At the RPBE//rev-vdW-DF2 level, the reaction Ru(EtCp)2* → Ru(cyclo[C(CHCH3)CHCHCHCH])(EtCp)* + H* on Ru(10-11) shows an energy of the transition state relative to the gas-phase reactant of 1.23 eV.

According to r2SCAN+rVV10//rev-vdW-DF2, MoCl4* → MoCl3* + Cl* on Mo(110) precovered with 10.7 H/nm² (in-plane cell area 1.12 nm²) (remark: the same calculation in rev-vdW-DF2 missed its lab check on clean surfaces' barriers) has an energy of the transition state relative to the gas-phase reactant of -4.22 eV and an energy of the transition state less that on the clean surface, both relative to the gas of 1.51 eV.

At the rev-vdW-DF2 level, surface decomposition of SiBr3I* to SiBr3* + I* on the Si termination of tetragonal-phase MoSi2(112) (remark: this method missed its lab check) shows an energy of the transition state relative to the gas-phase reactant of -0.58 eV.

At the RPBE//rev-vdW-DF2 level, Zn(C2H5)Cl(a) → ZnCl(a) + C2H5(a) on the rhodium (111) surface (remark: only an estimate, as no saddle converged; a reactant or product has no intact minimum) shows an energy of the transition state relative to the gas-phase reactant of -0.09 eV.